Calculations on the point defect V_Co^0 in Al4CoFe2 (No. 139) (28-atom cell, from the pure elements) with HSE06 (remark: doubtful: it includes the strain energy of another functional's geometry) yield a ΔEf of 1.2 eV. With v2-sregTM, we obtain for a (11-20) slab of AlH6Nd (No. 166) (15.7 Å film) a maximum site-projected spin moment of 2.775 μ_B. Calculations on the (010) surface of LiLa2NbO6 (P21/c) (8.6 Å film) with HISS yield a calculated energy band gap of 5.4 eV. Calculations on MoPt2Se5Te (No. 8) with MACE-MPA-0 (machine-learned potential) (remark: doubtful: it includes the strain energy of another functional's geometry) yield a ΔHf of -0.3 eV atom⁻¹. With r2SCAN+rVV10, we obtain for the point defect V_Cl^0 (next to 2 Mg and 1 Mn) in Cl6MgMn2 (No. 12) (36-atom cell) (remark: not the ground state; doubtful: the run may have ended in a false, metastable or unconverged electronic or spin state) an average outward displacement of the defect's nearest neighbors of 0.349 Å and a largest displacement of a host atom of 0.516 Å. With r2SCAN, we obtain for a neutral Hf vacancy in HfTaV2Ge2 (P4mm) (24-atom cell) a density of states within about 0.4 eV of the Fermi energy of 0.502 states/eV per atom. With PET-MAD-S 1.6 (machine-learned potential), we obtain for beta-W-type InNb3 a ΔHf of -0.1 eV atom⁻¹. With PBEsol, we obtain for the point defect V_Ir^0 (site 2 of 3) in CoIr2Sc3 (No. 164) (36-atom cell, from the pure elements) a ΔEf of 1.9 eV. Calculations on the point defect V_Ca^0 in Ca3LaTe8Y3 (No. 166) (30-atom cell) with r2SCAN yield a density of states within about 0.4 eV of the Fermi energy of 0.266 states/eV per atom. Calculations on a (110)-oriented film of InPd2Zr (about 7 Å thick, with Ga for the outermost In) with PBEsol yield a vacuum work function of 4.2 eV. With LDA, we obtain for Ta substituting for Ti (3-fold site) in WTiC2 (P31m) (1 in 9) a density of states within about 0.4 eV of the Fermi energy of 0.473 states/eV per atom. Calculations on the point defect N_i^0 in MoTa8 (No. 139) (27-atom cell) with HSE06 (remark: doubtful) yield a density of states within about 0.4 eV of the Fermi energy of 0.840 states/eV per atom. With HSE06, we obtain for the point defect P_S in BeNa2S2 (No. 15) (1 in 12) a calculated largest spacing between adjacent energy levels near the Fermi level of 2.428 eV, a calculated E_gap (HOMO-LUMO) of 1.593 eV, a total magnetic moment per cell of 1 μ_B and a maximum site-projected spin moment of 0.330 μ_B. With PET-OMat-S (machine-learned potential), we obtain for a (110) slab of Fe2Mn2Ni3Pd (No. 123) (9.3 Å film) a surface energy γ of 1.9 J/m². Calculations on Ba3NiO6Zn2 (No. 5) with HISS yield a magnetization M of 0.2 Bohr magnetons per atom. With PET-OMat-S (machine-learned potential), we obtain for the point defect Zr_Y (13-fold site) in MgY2 (No. 123) (1 in 16) an energy of substitution of 0.5 eV.